First-principles data

Within r2SCAN+rVV10, O-deficient, Ho-doped monoclinic ZrO2 (P21/c), 12.5% of cation sites holding Ho and 3.12% of O sites empty for charge neutrality (cell and ions relaxed to zero stress, single Zr28Ho4O62 SQS cell) is found to have a mean Born charge of holmium of 3.94 e, a mean Born charge of zirconium of 5.23 e and a mean Born charge of oxygen of -2.62 e.

Within r2SCAN+rVV10, Ho-doped tetragonal (P42/nmc) ZrO2 with Ho on 18.8% of cation sites and compensating vacancies on 4.69% of O sites (cell and ions relaxed to zero stress, single Zr26Ho6O61 SQS cell) (remark: nearer to cubic than to tetragonal) is found to have a mean Born charge of holmium of 3.98 e, a mean Born charge of zirconium of 5.36 e and a mean Born charge of oxygen of -2.68 e.